With r2SCAN+SOC, we obtain for Mo substituting for Nb in TiNbRu4Al2 [R-3m] (1 in 4) (remark: doubtful) a density of states within about 0.4 eV of the Fermi level of 0.368 states/eV per atom.
With GGA-PBE, we obtain for PtSTe [P3m1, no. 156] a density of states within about 0.4 eV of the Fermi level of 0.276 states/eV per atom.
Calculations on ordered PtGe0.5Si0.5 [P21/m, no. 11] with GGA-PBE yield a density of states within about 0.4 eV of the Fermi level of 0.285 states/eV per atom.
Calculations on AgTe2Se [I4/mmm, no. 139] with DFT-LDA (remark: doubtful) yield a density of states within about 0.4 eV of the Fermi level of 0.495 states/eV per atom.
With MS2, we obtain for GeSiCSn [P63mc, no. 186] a density of states within about 0.4 eV of the Fermi level of 0.051 states/eV per atom.
Calculations on a neutral Al vacancy (site 3 of 5) in ordered W0.5Mo0.5Al5 [P312, no. 149] (48-atom simulation cell) with GGA-PBEsol yield a density of states within about 0.4 eV of the Fermi level of 0.252 states/eV per atom.
With GGA-PBEsol, we obtain for Ru3IrO8 [P2/m] a density of states within about 0.4 eV of the Fermi level of 0.581 states/eV per atom.
Calculations on a neutral Fe antisite on the Mn site in MnPtFe6 [P4/mmm, no. 123] (32-atom simulation cell) with GGA-PBEsol (remark: doubtful) yield a density of states within about 0.4 eV of the Fermi level of 1.259 states/eV per atom, a spin polarisation near the Fermi level of -4.86 %, a net spin moment of the cell of 27.29 μB and a largest spin moment on one atom of 2.160 μB.
Calculations on Co3NiGeSi3 [R3, no. 146] with GGA-PBEsol yield a density of states within about 0.4 eV of the Fermi level of 0.353 states/eV per atom.
Calculations on a neutral S vacancy (site 1 of 2) in Pt3S2Se4 [P3m1] (36-atom cell) with DFT-LDA yield a density of states within about 0.4 eV of the Fermi level of 0.257 states/eV per atom.
Calculations on a neutral Sn vacancy in Al3Sn [I4/mmm] (32-atom cell) with PBE+D3(BJ) yield a density of states within about 0.4 eV of the Fermi level of 0.438 states/eV per atom.
With DFT-LDA, we obtain for Sb substituting for Te in PdPtSTe [Pmm2] (25% Sb) a density of states within about 0.4 eV of the Fermi level of 0.391 states/eV per atom.
Calculations on Pt2Pd3 [C2/m, no. 12] with GGA-PBEsol (remark: doubtful) yield a density of states within about 0.4 eV of the Fermi level of 1.592 states/eV per atom.
With GGA-PBE, we obtain for a neutral O interstitial defect in KMnAs [P4/nmm, no. 129] (24-atom simulation cell) (remark: doubtful) a density of states within about 0.4 eV of the Fermi level of 0.307 states/eV per atom and a spin polarisation near the Fermi level of 7.57 %.
With PBE+D3, we obtain for a substitutional Ag impurity at the Sn site (site 2 of 2) in a sheet of CdSn3O4 (Ag doping level: 8.33%) a density of states within about 0.4 eV of the Fermi level of 0.170 states/eV per atom.
With r2SCAN meta-GGA, we obtain for a neutral Te vacancy (next to 3 Nb) in NbWTe4 [P-6m2] (24-atom cell) a density of states within about 0.4 eV of the Fermi level of 0.229 states/eV per atom.
Calculations on NiAs-type nickel bismuthide with GGA-PBEsol yield a density of states within about 0.4 eV of the Fermi level of 0.635 states/eV per atom.
Calculations on a neutral Hf vacancy in HfTaNbC3 [Imm2, no. 44] (30-atom simulation cell) with GGA-PBEsol yield a density of states within about 0.4 eV of the Fermi level of 0.262 states/eV per atom.
Calculations on a neutral In antisite on the Ga site in InGaNAs [R3m, no. 160] (28-atom simulation cell) with PBE+D3 yield a density of states within about 0.4 eV of the Fermi level of 0.295 states/eV per atom.
Calculations on W2MoCrN4 [Cm, no. 8] with r2SCAN meta-GGA yield a density of states within about 0.4 eV of the Fermi level of 0.449 states/eV per atom, a spin polarisation near the Fermi level of 21.84 % and a largest spin moment on one atom of 2.144 μB.
Calculations on MgCdZnCuO4 [Pm, no. 6] with DFT-LDA yield a density of states within about 0.4 eV of the Fermi level of 0.378 states/eV per atom, a spin polarisation near the Fermi level of -48.96 % and a largest spin moment on one atom of 0.532 μB.
With GGA-PBE, we obtain for a substitutional Pt impurity at the Ru site in RuAu4 [R-3m, no. 166] (25% platinum-substituted, +1.5% equibiaxial strain in (0001) ∥ cubic {111}) a density of states within about 0.4 eV of the Fermi level of 0.674 states/eV per atom, a spin polarisation near the Fermi level of -9.42 %, a net spin moment of the cell of 2.953 μB and a largest spin moment on one atom of 0.865 μB.
Calculations on a neutral Li vacancy in Li2RhPtGa4 [R-3m, no. 166] (32-atom simulation cell) with r2SCAN+rVV10 yield a density of states within about 0.4 eV of the Fermi level of 0.328 states/eV per atom.
With GGA-PBE, we obtain for a substitutional Co impurity at the Ni site in LaNi2P2 [I4/mmm, no. 139] (1 of 10 replaced) a density of states within about 0.4 eV of the Fermi level of 0.524 states/eV per atom, a spin polarisation near the Fermi level of -4.40 %, a net spin moment of the cell of 0.393 μB and a largest spin moment on one atom of 0.368 μB.